Simulation summary

1. clean (100)-oriented TiN surface, MoOCl4 adsorbed on a full inhibitor layer of butylphosphonic acid (bound by BuPO3H2 → PC4H10O3* + ½ H2; 5.6 per nm²), 1.78 nm² periodic slab, gas held at 10 Pa: transition-state theory on rev-vdW-DF2//r2SCAN+rVV10 (remark: not checked against measurements; each molecule is taken to wait as the bound ion; the adsorbed precursor is ionized, so this holds only at about one per cell; with estimated vibrations) log10(θ) at adsorption-desorption equilibrium for the intact molecule, 400 °C, reactions ignored -4.7